[optB88-vdW] niobium oxide (Nb₂O₅) (space group P2/m): relative energy vs. the Pmmn polymorph = 19.98 meV atom⁻¹
[GGA-PBE] Hg₂STe (space group R3̄m) (remark: doubtful: it includes the strain energy of another functional's geometry): relative energy vs. the Pmmn polymorph = 15.91 meV atom⁻¹
[MACE-MPA-0+D3(BJ) (machine-learned potential)] HfZrO4 (space group P21/c): relative energy vs. the Pmmn polymorph = 17.11 meV atom⁻¹
[MACE-MPA-0 (machine-learned potential)] tantalum oxide (Ta₂O₅) (space group I4/mmm) (remark: doubtful): relative energy vs. the Pmmn polymorph = 124.2 meV atom⁻¹
[MACE-MPA-0 (machine-learned potential)] β-Ni3Sb (space group Fm-3m): relative energy vs. the Pmmn polymorph = 43.41 meV atom⁻¹